DFT results

With HSE06, we obtain for Mn on Al's site in alpha-Al2O3 (R-3c) (charge -1, spin 5/2, about C3 symmetry, nucleus: O with 3 Al at 1.80 to 1.92 Å and 1 Mn at 1.99 Å, 1.99 Å from the atom with the most spin, mean of 3 alike) an isotropic ¹⁷O hyperfine constant A_iso of -6.53 MHz, a ¹⁷O anisotropic hfi parameter (A∥ − a)/2 of -1.23 MHz, a ¹⁷O C_Q of 2.12 MHz, an electric field gradient asymmetry parameter of 0.86, a spin density integrated over the atom's Voronoi cell of 0.072 electrons and a net s-electron spin within the atom's projector augmented-wave sphere of 0.003 electrons.
With PBEsol on HSE06 geometries, we obtain for F on O's site next to S on O's site in monoclinic HfO2 (P21/c) (charge 0, spin 1/2, on the O site with 3 Hf at a mean 2.08 Å and the O site with 3 Hf at a mean 2.08 Å, about C1 symmetry, nucleus: O with 4 Hf at 2.12 to 2.28 Å, 2.14 Å from the atom with the most spin) (remark: this charge is never the stable one) an isotropic ¹⁷O hyperfine constant A_iso of 1.50 MHz, a ¹⁷O anisotropic hfi parameter (A∥ − a)/2 of -6.07 MHz, a ¹⁷O C_Q of -0.35 MHz and a spin density integrated over the atom's Voronoi cell of 0.074 electrons.
Calculations on Ga on Hf's site next to Ta on Hf's site in HfZrO4 (Pc) (polar orthorhombic phase, Hf and Zr in alternate (001) planes, charge +1, spin 1/2, about C1 symmetry, nucleus: O with 1 Hf at 2.03 Å, 1 Ga at 2.04 Å and 1 Zr at 2.16 Å, 2.53 Å from the atom with the most spin) with r2SCAN on HSE06 geometries (remark: a lower, rearranged state exists; in a test radical the isotropic part was over 25% off the all-electron value) yield an isotropic ¹⁷O hyperfine constant A_iso of -24.5 MHz and a ¹⁷O anisotropic hfi parameter (A∥ − a)/2 of -22.4 MHz.
Calculations on Si on Zr's site next to interstitial O in monoclinic ZrO2 (P21/c) (charge -1, spin 1/2, about C1 symmetry, nucleus: O with 3 Zr at 2.01 to 2.16 Å and 1 O at 2.29 Å, 2.29 Å from the atom with the most spin) with r2SCAN on HSE06 geometries (remark: this charge is never the stable one; in a test radical the isotropic part was over 25% off the all-electron value) yield an isotropic ¹⁷O hyperfine constant A_iso of -7.17 MHz and a ¹⁷O anisotropic hfi parameter (A∥ − a)/2 of -6.41 MHz.